| crystal | space group | system | theory | remark | result |
|---|---|---|---|---|---|
| Au2InGa2Sn | R3m, no. 160 | - | r2SCAN+rVV10 | - | E_form -0.2 eV per atom |
| RbPd2P2 | I4/mmm, no. 139 | (001) facet, another cut | r²SCAN | - | surface energy γ 0.6 J m-2 |
| Gd2Pt8P | Amm2, no. 38 | - | r²SCAN | the magnetic order is undecided | magnetic moment per atom 1.3 μ_B/atom |
| Sr2SF2 | P-3m1, no. 164 | - | r²SCAN | - | average volume per atom 21 Å³ per atom |